Task: estimate the r2SCAN result for a (010)-oriented Cu₂ZnSnSe₂S₂ surface (space group Pmn2₁).
Answer: ionization energy 5.03 eV

Q: What does r²SCAN+rVV10 give for the (102) surface of LiCd₂InTe₄ (lithium cadmium indium telluride) (space group I4̄2m)?
A: The ionization energy is 5.58 eV.

Q: What does r2SCAN give for a (0001)-oriented KP₃O₈ surface (space group P3̄)?
A: The ionization energy is 6.01 eV.

Q: What does r2SCAN give for a (120)-oriented Ag₂GeO₃ surface (space group P2₁2₁2₁)?
A: The ionization energy is 5.90 eV.

Q: What does r²SCAN+rVV10 give for a (001)-oriented BiSb₇Te₁₂ surface (space group C2/m)?
A: The ionization energy is 5.19 eV.

Q: What does r²SCAN+rVV10 give for a (111̄)-oriented lanarkite-type Pb₂MoO₅ surface?
A: The ionization energy is 5.17 eV.

Q: What does r2SCAN give for a (100)-oriented perovskite LaPdO₃ surface?
A: The ionization energy is 5.39 eV.

Task: estimate the r²SCAN+U+rVV10 result for the (101) surface of Ba2CuScO4 (space group P4/mmm).
Answer: ionization energy 3.47 eV

Q: What does r2SCAN give for the (130) surface of BaCuScS3 (space group Cmcm)?
A: The ionization energy is 4.03 eV.

Q: What does r²SCAN+rVV10 give for the (100) surface of Cs2Sn2O3 (space group Pnma)?
A: The ionization energy is 3.59 eV.

Task: estimate the r²SCAN+rVV10 result for a (010)-oriented Ga₅As₃Te₃ surface (space group Cm).
Answer: ionization energy 5.29 eV

Task: estimate the r²SCAN+rVV10 result for the (0001) surface of InNbO3 (space group R-3).
Answer: ionization energy 4.38 eV